Computed values

a-C₀.₅₆B₀.₂₅N₀.₁Si₀.₀₉ (density 3.165 g/cm³)
functional: r2SCAN+rVV10
remark: a learned potential made the glass
tensile modulus: 502 GPa
average atomic coordination: 3.92
mean bond length: 1.621 Å
ΔE_f: 0.268 eV/atom
hydrostatic pressure: 18 GPa

a-Ga₁₅Ge₃₅S₄₀Si₁₀
functional: HSE
remark: a learned potential made the glass
calculated energy gap excluding band tails: 1.82 eV

amorphous Zr50La27Hf23 oxynitride with 10% N
functional: r2SCAN+rVV10
remark: a learned potential made the glass
mass density (ρ): 6.577 g/cm^3
tensile modulus: 111 GPa
mean coordination of the cations: 6.40
mean bond length: 2.240 Å
ΔE_f: -3.50 eV/atom

amorphous Zn50Ga26Al24 oxide
functional: r2SCAN with HSE06's shift
remark: a learned potential made the glass
refractive index at a wavelength of 633 nm: 1.868

a-Si₀.₅₁B₀.₂₅Al₀.₂₄O₁.₇₅₅
functional: r²SCAN
remark: a learned potential made the glass
DC dielectric constant: 4.46

amorphous Ge43Sb7Se50
functional: r2SCAN with HSE06's shift
remark: a learned potential made the glass; this method failed a lab check: Tauc gap, between like materials
calculated band gap energy by the Tauc method: 0.588 eV

a-SiZrCaOxNy (Si:Zr:Ca = 72:22:6, O:N = 33:67)
functional: r²SCAN
remark: a learned potential made the glass
DC dielectric constant: 11.2

a-Ge₂₅S₄₃Se₂₄Si₈
functional: r2SCAN with HSE06's shift
remark: a learned potential made the glass; this method failed a lab check: Tauc gap, between like materials
calculated band gap energy by the Tauc method: 1.97 eV